According to PBEsol, MgZn3O4 (space group Pmm2) (remark: doubtful) has an average electronic part of the relative permittivity of 4.473 and a directionally averaged long-wavelength refractive index of 2.115. According to PBE, KAg2TaS4 (space group I-42m) (remark: doubtful) has an average electronic part of the relative permittivity of 6.515 and a directionally averaged long-wavelength refractive index of 2.553. According to r2SCAN+D3(BJ)-ATM, Al₂GeSiO₇ (space group Cm) has an average electronic part of the relative permittivity of 3.000 and a directionally averaged long-wavelength refractive index of 1.732. According to PBEsol, Ba2ZrPbO6 (space group P4/mmm) (remark: doubtful) has an average electronic part of the relative permittivity of 5.646 and a directionally averaged long-wavelength refractive index of 2.376. At the PBE level, ZnTe (space group F-43m) (-3% uniaxial strain along [110]) (remark: doubtful) shows an average electronic part of the relative permittivity of 9.037. Measurements on unstrained ZnTe (zincblende, F-43m) find an electronic permittivity of 7.3. According to PBEsol, TiSrO₃ (space group Amm2) has an average electronic part of the relative permittivity of 5.949 and a directionally averaged long-wavelength refractive index of 2.439. As measured, TiSrO3 (Pm-3m) has an electronic permittivity of 6.2 (from n squared) and a refractive index of 2.49 (average index, visible). According to PBE, ScBiO₃ (space group R3m) (pressure: 5 GPa) has an average electronic part of the relative permittivity of 5.543, a directionally averaged long-wavelength refractive index of 2.354 and a birefringence Δn (ne − no) of -0.093. At the r2SCAN level, Al₂GaInSc₈N₁₂ (space group P-1) (ε_biax = -4.5% in the (001) plane) (remark: doubtful) shows an average electronic part of the relative permittivity of 8.453 and a directionally averaged long-wavelength refractive index of 2.907. According to LDA, alpha-quartz SiO₂ (space group P3₂21) (ε_biax = +3.6% in the (0001) plane) has an average electronic part of the relative permittivity of 2.408, a directionally averaged long-wavelength refractive index of 1.552 and a birefringence Δn (ne − no) of -0.003. In experiments on unstrained SiO2 (quartz, P3121), the refractive index is 1.5442 (at 589 nm, 293 K) and the size of the birefringence is 0.009 (approximate value). In experiments on unstrained SiO2 (α-quartz, P3121), the electronic permittivity is 2.4. At the PBEsol+D3(BJ) level, WMoSe2Te2 (space group P-6m2) (-1.5% biaxial strain in the (0001) plane) (remark: doubtful) shows an average electronic part of the relative permittivity of 17.13. According to LDA, zinc-blende GaN (space group F-43m) has an average electronic part of the relative permittivity of 5.731, a directionally averaged long-wavelength refractive index of 2.394 and a birefringence Δn (ne − no) of 0.000. Experimentally, GaN (F-43m) has an electronic permittivity of 5.35 (zinc blende, single crystal, 300 K) and a refractive index of 2.5 (zincblende, at 413 nm). According to r2SCAN+D3(BJ)-ATM, ScYSi₂O₇ (space group C2) (ε_biax = +2.4% in the (001) plane) has an average electronic part of the relative permittivity of 3.223 and a directionally averaged long-wavelength refractive index of 1.795. At the PBEsol level, zincblende SnC (remark: doubtful) shows an average electronic part of the relative permittivity of 10.20 and a directionally averaged long-wavelength refractive index of 3.193. At the PBEsol level, cubic BSb shows an average electronic part of the relative permittivity of 11.32, a directionally averaged long-wavelength refractive index of 3.365 and a birefringence Δn (ne − no) of 0.000. According to PBE, Cd₂MgTe₃ (space group P3m1) (remark: doubtful) has an average electronic part of the relative permittivity of 7.600 and a directionally averaged long-wavelength refractive index of 2.757. According to PBEsol, InAlPAs (space group Pmm2) (-0.5% uniaxial strain along [001]) (remark: doubtful) has an average electronic part of the relative permittivity of 10.61 and a directionally averaged long-wavelength refractive index of 3.258.